Calculated properties

1T-VSe2 by r2SCAN+rVV10 (remark: the magnetic order is undecided) -> net magnetization 0.36 μB per atom
RuO3 [R-3c] by r2SCAN (remark: the magnetic order is undecided) -> net magnetization 0.00 μB per atom
SbAs7O20 [P1] by r2SCAN+rVV10 -> net magnetization 0.00 μB per atom
La3Y8Cr4ThN20 [P422] by r2SCAN -> net magnetization 0.03 μB per atom
Mg4W3TeO16 [C2] by HSE06 -> net magnetization 0.00 μB per atom
Ca43Sc6Al17 [P1] by r2SCAN -> net magnetization 0.00 μB per atom
BaLu2Sn2Se [Pmmn] by r2SCAN+rVV10 -> net magnetization 0.00 μB per atom
La4PtGa3 [Pmm2] by r2SCAN+rVV10 -> net magnetization 0.00 μB per atom